Calculated properties

r2SCAN with HSE06 band edges predicts that TaN deposited on CdS(101̄0) (remark: this method failed a lab check: a barrier's change between two contacts on one III–V crystal; this method failed a lab check: a barrier's change between two nitrides or other such compounds on Si or Ge) has an electron barrier of 0.197 eV and a hole barrier of 1.97 eV. r2SCAN+rVV10 with HSE06 band edges predicts that Au(111) on ZrO2(−111) (baddeleyite structure) has an electron barrier of 1.96 eV. Experimentally, Au on ZrO2 has a Schottky barrier for electrons of 3.5 eV (ALD film on (100) Si, internal photoemission). r2SCAN with HSE06 band edges gives ZrSi2 on BeTe(110) (remark: this method failed a lab check: a barrier's change between two contacts on one III–V crystal; this method failed a lab check: a barrier's change between two nitrides or other such compounds on Si or Ge) an electron barrier of 1.87 eV and a hole barrier of 0.541 eV. r2SCAN+rVV10 with HSE06 band edges predicts that BaGeO₃(001) [P2₁2₁2₁] contacted by Pt(111) [Fm3̄m] (remark: this method failed a lab check: a barrier's change between two metals on one substrate) has an electron barrier of 2.15 eV and a hole barrier of 3.36 eV. r2SCAN+rVV10 with HSE06 band edges predicts that P4/mbm V3B2(201) on F-43m CdS(110) (remark: this method failed a lab check: a barrier's change between two metals on one substrate) has an electron barrier of -0.168 eV and a hole barrier of 2.28 eV. r2SCAN+rVV10 with HSE06 band edges predicts that P63/mmc Zr(10-11) on Pnma SrIn2O4(100) (remark: this method failed a lab check: a barrier's change between two metals on one substrate) has an electron barrier of -0.350 eV and a hole barrier of 3.84 eV. r2SCAN+rVV10 with HSE06 band edges gives CaMoO₄(001) [I4₁/a] contacted by Ra(100) [Im3̄m] (remark: this method failed a lab check: a barrier's change between two metals on one substrate) an electron barrier of 0.367 eV and a hole barrier of 4.45 eV. r2SCAN+rVV10 with HSE06 band edges predicts that Pnnm CuSe2(001) on Fm-3m ZrO2(111), fit 3 (remark: this method failed a lab check: a barrier's change between two metals on one substrate) has an electron barrier of 2.22 eV and a hole barrier of 2.78 eV. r2SCAN+rVV10 with HSE06 band edges predicts that LuTaO₄(010) [P2/c] contacted by Ti₄O₅(101) [I4/m] (remark: this method failed a lab check: a barrier's change between two metals on one substrate) has an electron barrier of 1.11 eV and a hole barrier of 4.59 eV. r2SCAN+rVV10 with HSE06 band edges gives SrO(100) [Fm3̄m] contacted by Ta₄AlC₃(0001) [P6₃/mmc] (remark: this method failed a lab check: a barrier's change between two metals on one substrate) an electron barrier of 1.54 eV and a hole barrier of 3.23 eV. r2SCAN+rVV10 with HSE06 band edges predicts that PtO₂(110) [Pnnm] contacted by MoP₂(010) [Cmc2₁] (remark: this method failed a lab check: a barrier's change between two metals on one substrate) has an electron barrier of 0.777 eV and a hole barrier of 1.34 eV. r2SCAN with HSE06 band edges predicts that PtGa2 on Ga2AsP(001) (remark: this method failed a lab check: a barrier's change between two contacts on one III–V crystal; this method failed a lab check: a barrier's change between two nitrides or other such compounds on Si or Ge) has an electron barrier of 1.20 eV and a hole barrier of 0.604 eV.